When orthorhombic silicon phosphide [Pnnm, no. 58] is calculated with HSE06+BSE, the median photon energy hν for optical transitions is 4.156 eV.
When monoclinic Ga1 In2 N3 [Cc, no. 9] is calculated with DFT-HSE06, the median photon energy hν for optical transitions is 6.532 eV.
We ran r2SCAN+rVV10 on monoclinic Al2 Ga2 S2 Se1 Te1 [Cm, no. 8] and found that its median photon energy hν for optical transitions is 5.381 eV.
We ran DFT-HSE06 on Li4SiGeS6 [Cm] and found that its median photon energy hν for optical transitions is 7.700 eV.
We ran DFT (LDA) on monoclinic As1 Na6 P1 S8 [Pm, no. 6] and found that its median photon energy hν for optical transitions is 6.399 eV.
When monoclinic Al1 As2 In2 P1 [Pm, no. 6] is calculated with r2SCAN+rVV10, the median photon energy hν for optical transitions is 4.327 eV.
When SiC2N4 [Pn-3m] is calculated with HSE06+BSE, the median photon energy hν for optical transitions is 5.586 eV.
We ran DFT-HSE06 on monoclinic Mg8 S1 Se5 Sn2 Te4 [Pm, no. 6] and found that its median photon energy hν for optical transitions is 4.456 eV.
When monoclinic Pb1 S6 Sn1 Sr4 [C2, no. 5] is calculated with DFT-HSE06, the median photon energy hν for optical transitions is 5.290 eV.
We ran mBJ on monoclinic Hg2 S3 Sn4 Te3 [Pm, no. 6] and found that its median photon energy hν for optical transitions is 2.594 eV.
We ran DFT-HSE06 on monoclinic Al1 K1 S2 [C2/c, no. 15] and found that its median photon energy hν for optical transitions is 8.530 eV.
We ran DFT-HSE06 on monoclinic cadmium pyrotantalate [C2/m, no. 12] and found that its median photon energy hν for optical transitions is 9.746 eV.